compound & system & method & remark & vertical transition level relative to the a-Si3N4 valence band maximum, q = +1 → 0 [eV] & energy gained by relaxing the defect in charge state 0 from the geometry of charge state +1 [eV] & vertical transition level relative to the a-Si3N4 valence band maximum, q = 0 → +1 [eV] & energy gained by relaxing the defect in charge state +1 from the geometry of charge state 0 [eV] & mass-weighted atomic displacement on charge capture or emission, ΔQ (+1/0) [amu^½ Å] \\
\hline
V_N near the SiO2/Si3N4 interface & within a-Si3N4, 3.6 Å beyond interface 2, first shell of 3 Si & HSE06 hybrid DFT & one site in one model; not converged with the cell's size; this method missed its lab check; includes rebonding & 3.33 & 1.71 & 0.39 & 1.23 & 5.2 \\